orthorhombic MoSeTe (Pmn2_1), ultrathin sheet, layer count 4 by rVV10 (remark: doubtful) → vacuum work function 5.0 eV